Simulation summary

According to r2SCAN+rVV10, triclinic C15H26O3S (P1) has a mean Bader effective charge QB of C of 0.07 e, a mean Bader effective charge QB of H of 0.06 e, a mean Bader effective charge QB of O of -1.23 e and a mean Bader effective charge QB of S of 1.16 e.